formula  symmetry  case  theory  remark  result
amorphous 3:1:1 indium-gallium-zinc oxide  -  O atom (bonded to 3 In; 1.72 Å from the defect) at interstitial H (charge +1; as a hydroxyl; nearest metals In at 2.3 Å, In at 2.6 Å, In at 2.7 Å, In at 2.9 Å and In at 3.3 Å)  LAK on r2SCAN geometries  such values missed their lab check; a learned potential made the glass; includes a lasting rearrangement of the glass  ¹⁷O C_Q 3.73 MHz
amorphous In-Ga-O with In:Ga = 2:1  -  In atom (bonded to 6 O; 3.34 Å from the defect) at interstitial H (charge -1; as H on metal; nearest metals In at 1.9 Å, In at 1.9 Å, Ga at 2.3 Å, In at 3.2 Å and Ga at 3.3 Å)  LAK on r2SCAN geometries  such values missed their lab check, which had only other elements; a learned potential made the glass; usually not the lowest form at this charge  ¹¹⁵In quadrupole coupling C_Q (eQV_zz/h) 167 MHz
amorphous SiOₓ with x = 1.75 (modelled as Si40O70)  -  one NH3 molecule, at one cell's bottleneck, in a ring of 7 Si and 7 O atoms, centred 1.78 Å from the nearest atom of the undisturbed glass, closest contact N to Si 1.93 Å  transition-state theory on r2SCAN+rVV10  not checked against measurements; the glass is a bond-switching model; may hold only below about 10^3 Pa; uncertain by an order of magnitude or more; a real film may be far more permeable  log10(P in mol/m/s/Pa) for the given cell, dilute-gas regime, 25 °C -25.3
interstitial O in amorphous Ga2O3  -  at a site where it rests at charge 0 as a peroxide ion, with O bonded to Ga at 1.95 Å, Ga at 1.97 Å, and O bonded to Ga at 1.91 Å, Ga at 2.03 Å  HSE06  a learned potential made the glass; not checked against measurements, and a related check on crystals missed; a single hole may be bound too weakly; one site in one model; includes a lasting rearrangement of the glass  effective electron correlation energy (U) -0.70 eV
zinc blende CdTe  F-43m  substitutional La impurity at the Cd site  DD-RSH-CAM  this method missed its lab check  max. stable charge state q 1 e; lower end of the stable charge-state range 0.00 e
gaseous AlF3(NCMe)  -  name: (acetonitrile)trifluoroaluminium  binary-encounter-Bethe (BEB) theory on G0W0 levels//ωB97X-D3(BJ)  not checked against measurements  200 eV total electron ionisation (EI) cross-section 10.1 Å²; 500 eV total electron ionisation (EI) cross-section 6.39 Å²; 1000 eV total electron ionisation (EI) cross-section 4.00 Å²
N vacancy close to the GaN(0001)/Al₂SiO₅ interface  -  6.2 Å into the GaN from interface 2, the N face, (000-1), of GaN against Al2SiO5, total charge +1, reaction: the N vacancy + H2 → 2 H on its cations  HISS + transition-state theory with a kT/h prefactor  one path at one site in one model; the H2 is bound to the site; not checked against measurements  log10 k_r (s⁻¹, ZPE-corrected, T = 125 °C) -14.5; log10 k_r (s⁻¹, ZPE-corrected, T = 400 °C) -3.1
α-AlF3(01-12) at its sixfold site  -  reaction Al* + 3 F* + NH3(g) → Al vacancy + AlF3(NH3)(g) at a top Al atom (originally bonded to 6 F), 1.92 nm² cell  HSE06-D3(BJ)//r2SCAN+rVV10  not checked against measurements  overall ΔE per removed atom 3.48 eV
hydroxylated alpha-Al₂O₃ (0001) carrying 15.3 × 10¹⁴ bridging OH/cm²  -  band of the twist of CH2 bonded to C and Si (mixed with the rock of CH3 bonded to C; one mode per cell) at the reacting site after the step O-H* + Si(nPr)Cl3 → O-Si(nPr)Cl2* + HCl, 1.4 nm² surface cell  r2SCAN+rVV10  the product may have lower forms  contribution of the assigned motion to the band 41 %
zinc blende InSb  -  interstitial Li atom, each chemical potential set to the energy per atom of the pure element  rev-vdW-DF2 with HSE06 band edges  an unsure finite-size correction; a lower state may be missing; not checked against measurements  formation energy with the Fermi level at midgap -0.87 eV; lowest-formation-energy charge state at midgap 1 e
Mo(CH₂CHCH₂)₄ + HCl → Mo(CH₂CHCH₂)₃Cl + CH₃CHCH₂ (gas-phase protonolysis)  -  -  transition-state theory with Eckart tunneling on r2SCAN-D4//ωB97X-D3(BJ)  the same calculation in ωB97M-V missed its lab check on rates  decadic logarithm of the reaction rate constant in cm³ per molecule per second at 100 °C in the high-pressure limit -22.3; decadic logarithm of the reaction rate constant in cm³ per molecule per second at 200 °C in the high-pressure limit -20.3; decadic logarithm of the reaction rate constant in cm³ per molecule per second at 300 °C in the high-pressure limit -19.0; decadic logarithm of the reaction rate constant in cm³ per molecule per second at 400 °C in the high-pressure limit -18.0
atomic C adsorbed on Ir(111) precovered with 9.7 O per nm²  -  1.03 nm² cell  r2SCAN+rVV10//rev-vdW-DF2  the same calculation in rev-vdW-DF2 missed its lab check on clean surfaces; the layer rearranges into a higher form than its reference, and a lower one may exist; the search may have missed a lower arrangement of the layer  formation energy with CH₄(g) and H₂(g) as reference states 3.16 eV; E_ads − E_ads(clean surface), positive if weaker 1.75 eV
substitutional Zn on the Nb site in amorphous Ni₆₀Nb₄₀  -  mean value over the sites sampled  r2SCAN  not checked against measurements; a learned potential made the glass; only 2 sites gave a value  substitution energy relative to bulk Zn and bulk Nb 0.23 eV
GeSe in non-crystalline form  -  reaction Ge-Ge + CH3OH → Ge-OCH3 + H-Ge of one molecule with one Ge-Ge bond, after reaction, typical Ge–Ge bond of 2.47 Å (attacked Ge: 2 Se, 2 Ge, leaving Ge: 2 Se, 2 Ge at 91°, 102°, 151° to the bond)  r2SCAN+rVV10  a learned potential made the glass; other bonds change too  partial charge of the attacked germanium from Bader analysis 1.00 e; Bader charge q(Ge) of the leaving atom 0.85 e; q_Bader(O of the molecule) -1.17 e; transferred-H Bader charge -0.23 e
hexagonal Re  P6₃/mmc  brittle cleavage parallel to the (0001) crystallographic plane, interlayer spacing 2.23 Å at the cleavage plane  PBEsol on rescaled r2SCAN geometries  not checked against measurements; in r2SCAN the structure is unstable, or nearly so, even before it's strained  ideal work of separation W_sep to create two unrelaxed surfaces 6.46 J/m²; ideal cleavage strength (rigid separation, estimated at the opening where the r2SCAN stress peaks) 45.8 GPa
BN  F-43m  Zn on B's site, net spin 1 μB at charge 0 and 0 μB at charge -1  HSE06  such values missed their lab check  Franck–Condon shift d_FC in charge state 0, from the geometry of charge state -1 0.34 eV; Huang–Rhys factor in charge state 0, starting from the geometry of charge state -1 3.2; effective phonon frequency ħΩ for charge state 0 in the 0/-1 configuration coordinate diagram 84 meV; Franck–Condon shift d_FC in charge state -1, from the geometry of charge state 0 0.40 eV; Huang–Rhys factor in charge state -1, starting from the geometry of charge state 0 3.6; effective phonon frequency ħΩ for charge state -1 in the 0/-1 configuration coordinate diagram 95 meV